B1 La3 Se6 [Cmc2$_1$, orthorhombic] / r2SCAN+rVV10 / ΔH$_f$ -1.73 eV per atom
Ag1 S3 Sn1 Tl1 [Pnma, orthorhombic] / r²SCAN / ΔH$_f$ -0.42 eV per atom
Br1 F2 U1 [Cmcm, orthorhombic] / r2SCAN+U / ΔH$_f$ -3.28 eV per atom
C3 Cl2 O3 Os1 [C2/m, monoclinic] / r2SCAN+rVV10 / ΔH$_f$ -0.88 eV per atom
Nb1 S1 Se3 Tl3 [R3m, rhombohedral] / r2SCAN+rVV10 / ΔH$_f$ -0.70 eV per atom
Ca1 O6 W2 [C2/m, monoclinic] / r2SCAN+U / ΔH$_f$ -2.46 eV per atom
monoclinic UFeGe [P21/m] / r²SCAN / ΔH$_f$ -0.31 eV per atom
In3 Pm1 Te6 Y2 [C2/m, monoclinic] / r2SCAN+rVV10 / ΔH$_f$ -1.15 eV per atom